Computed values

Formula; System; Theory; Remark; Result
methylated amorphous SiO2 as a model for SiOCH, with 2.8 Si–CH3 nm⁻² and 1.4 OH nm⁻²; "reaction O-H* + Ru(PhEt)(Et-chd) → O-Ru(PhEt)(Et-chd·H)* (Ru(PhEt)(Et-chd) = (1-ethyl-1,4-cyclohexadiene)(ethylbenzene)ruthenium) at a full inhibitor layer of acetic acid (bound by AcOH + OH* → C2H3O2* + H2O; 0.7 per nm²), 1.45 nm² supercell, gas pressure 10 Pa"; transition-state theory on optB88-vdW//r2SCAN+rVV10; "not checked against measurements; crowded by its periodic images; one patch of a glass that a learned potential made; the slab may have a lower form; with estimated vibrations"; "Arrhenius activation energy of the reaction from the adsorbed state at 250 °C 1.80 eV; log10 of the rate constant from the adsorbed state in s⁻¹ at 250 °C -4.7; log10 of the gross forward rate per site in s⁻¹ at 250 °C, not corrected for the reverse reaction -10.4"
clean (110) facet of Mo; "reaction MoO2Cl2 → MoOCl2* + O* at a full inhibitor layer of CF3COOH (bound by CF3COOH → C2OF3* + O* + ½ H2; 3.9 per nm²), 1.54 nm² supercell, gas pressure 10 Pa"; transition-state theory on rev-vdW-DF2//r2SCAN+rVV10; "not checked against measurements; its electronic state is in doubt; with estimated vibrations"; "Arrhenius activation energy of the reaction from the adsorbed state at 400 °C 0.39 eV; log10 of the rate constant from the adsorbed state in s⁻¹ at 400 °C 10.3; log10 of the rate constant of the reverse reaction in s⁻¹ at 400 °C 12.3; log10 of the gross forward rate per site in s⁻¹ at 400 °C, not corrected for the reverse reaction 4.2"
bare Ru(0001); "reaction C4H7O* + H2O → butanal + OH* at a full inhibitor layer of butanal (bound by butanal → C4H7O* + ½ H2; 3.8 per nm²), 1.57 nm² cell, gas at 10 Pa"; transition-state theory on r2SCAN+rVV10; "this method missed its lab check on layers' densities and losses; includes a rearrangement of the surface"; "Arrhenius activation energy of the reaction from the adsorbed state at 250 °C 0.46 eV; log10 of the attempt frequency for reaction from the adsorbed state in s⁻¹ at 250 °C 12.7; log10 of the rate constant from the adsorbed state in s⁻¹ at 250 °C 8.2"
clean (111) facet of Cu; "reaction C5HF6O2* + H2O → Hhfac + OH* at a full inhibitor layer of hexafluoroacetylacetone (enol) (bound by Hhfac → C5HO2F6* + ½ H2; 2.7 per nm²), 1.48 nm² supercell, gas pressure 10 Pa"; transition-state theory on rev-vdW-DF2//r2SCAN+rVV10; "r2SCAN+rVV10 missed its lab check on layers' densities and losses; includes a rearrangement of the surface"; "Arrhenius activation energy of the reaction from the adsorbed state at 250 °C 0.83 eV; log10 of the rate constant from the adsorbed state in s⁻¹ at 250 °C 3.9"
amorphous Al2O3 with 7.2 OH per 100 Å² of surface; "reaction [C6H5N]H* + Mo(NMe2)4 → [C6H5N]Mo(NMe2)3* + HNMe2 (Mo(NMe2)4 = tetrakis(dimethylamido)molybdenum) at a full inhibitor layer of aniline (bound by aniline + OH* → C6H6N* + H2O; 4.5 per nm²), 1.11 nm² supercell, gas pressure 10 Pa"; transition-state theory on optB88-vdW//r2SCAN+rVV10; "not checked against measurements; from a constrained structure, not a true saddle; one patch of a glass that a learned potential made; the slab has a lower form; with estimated vibrations"; "Arrhenius activation energy of the reaction from the adsorbed state at 250 °C 6.00 eV; log10 of the rate constant from the adsorbed state in s⁻¹ at 250 °C -48.4; decadic logarithm of the reaction probability per incident molecule at 250 °C -59.7"
clean TiN(100); "reaction [C6H6N]* + Zr(NMe2)4 → NMe2* + [C6H6N]Zr(NMe2)3* (Zr(NMe2)4 = tetrakis(dimethylamido)zirconium) at a full inhibitor layer of aniline (bound by aniline → C6H6N* + ½ H2; 4.5 per nm²), less one molecule per cell,, 1.78 nm² supercell, gas pressure 10 Pa"; transition-state theory on optB88-vdW//r2SCAN+rVV10; "not checked against measurements; an unconfirmed saddle; with estimated vibrations"; "Arrhenius activation energy of the reaction from the adsorbed state at 250 °C 1.48 eV; log10 of the rate constant from the adsorbed state in s⁻¹ at 250 °C -6.8; log10 of the gross forward rate per site in s⁻¹ at 250 °C, not corrected for the reverse reaction -13.2"
Cu2O(100) with 5.6 bridging OH per nm² (a model of copper's native oxide); "reaction O-H* + MoCl5 → O-MoCl4* + HCl at a full inhibitor layer of (dimethylamino)trimethylsilane (bound by SiMe3(NMe2) + H* → SiC3H9* + C2H7N; 2.8 per nm²), less one molecule per cell,, 1.43 nm² cell, gas at 10 Pa"; transition-state theory on optB88-vdW//r2SCAN+rVV10; "not checked against measurements; with estimated vibrations"; "Arrhenius activation energy of the reaction from the adsorbed state at 400 °C 0.82 eV; log10 of the rate constant from the adsorbed state in s⁻¹ at 400 °C 6.8; log10 of the rate constant of the reverse reaction in s⁻¹ at 400 °C 8.9; decadic logarithm of the reaction probability per incident molecule at 400 °C 0.0"
amorphous Si3N4 with 4.3 NH2 and 4.3 NH per 100 Å² of surface; "reaction N-H* + Ru(EtCp)2 → N-Ru(EtCp)* + EtCpH (Ru(EtCp)2 = bis(ethylcyclopentadienyl)ruthenium) at a full inhibitor layer of acetic acid (bound by AcOH + NH2* → C2H3O2* + NH3; 4.3 per nm²), less one molecule per cell,, 1.16 nm² supercell, gas pressure 10 Pa"; transition-state theory on ωB97M-V//r2SCAN+rVV10; "not checked against measurements; a spectator ligand has slipped on or left its metal; an unconfirmed saddle; its edge-sharing tetrahedra may be unusually reactive; one patch of a glass that a learned potential made; the slab has a lower form; with estimated vibrations"; "Arrhenius activation energy of the reaction from the adsorbed state at 250 °C 3.48 eV; log10 of the rate constant from the adsorbed state in s⁻¹ at 250 °C -20.6; log10 of the rate constant of the reverse reaction in s⁻¹ at 250 °C 3.4; decadic logarithm of the reaction probability per incident molecule at 250 °C -29.1"